Simulation summary

G0W0@r2SCAN (with r2SCAN's spin-orbit coupling added) predicts that monoclinic NaBi(SO4)2 in C2/m has a calculated min. direct gap (G0W0, incl. SOC) of 5.82 eV and a calculated E_g,dir − E_g (G0W0+SOC) of 0.22 eV.
DFT-PBE gives orthorhombic ordered EuBr0.5Cl1.5 in Pmn2_1 a maximum on-site magnetic moment of 6.87 μ_B, a magnetisation μ_0M of 1.01 T and an energy change from FM to the most stable non-FM ordering of 1 meV per magnetic atom.
r2SCAN+U predicts that NiMn2O6 in Pnnm has a density ρ of 4.86 g cm⁻³ and an energy above the convex hull of competing phases of 87 meV per atom.
DFT-r2SCAN gives orthorhombic Be2MnO3 in Cmc2_1 an average volume per atom of 8.5 Å3/atom.
DFT-r2SCAN gives LuCoSb in F-43m a net magnetization of 0.00 μB/atom.
DFT-r2SCAN gives Na2TeI6 in R-3 an electronic dielectric permittivity ε_el (r2SCAN meta-GGA) of 5.30.
DFT-r2SCAN gives orthorhombic Sr(N3)2 in Fddd an average volume per atom of 14.9 Å3/atom.
HSEsol gives CsCdF3 in Pm-3m a net magnetization of 0.00 μB/atom.
DFT-HSE06 gives tetragonal LiBaNbO4 in P4/nmm a calculated minimum direct band gap of 3.21 eV.
r2SCAN+rVV10 gives orthorhombic TlAuSe in Cmme a density ρ of 9.61 g cm⁻³ and a cohesive energy (E_coh) of 3.20 eV/atom.
DFT-r2SCAN predicts that tetragonal CeNi2B2 in I4/mmm has a formation energy from the elements of -0.40 eV/atom.
DFT-r2SCAN predicts that tetragonal Tl2HgF6 in P4/nmm has a calculated VBM–CBM gap of 0.80 eV.
DFT-r2SCAN predicts that trigonal Ge in P3m1 has a net magnetization of 0.00 μB/atom.
DFT-r2SCAN predicts that orthorhombic KNaCr2O4 in Imma has an average volume per atom of 11.0 Å3/atom.
r2SCAN+rVV10 gives CsTaSe3 in Cmc21 a calculated VBM–CBM gap of 0.15 eV.
DFT-r2SCAN gives tetragonal La2Ni2O5 in I4/mmm an average volume per atom of 12.2 Å3/atom.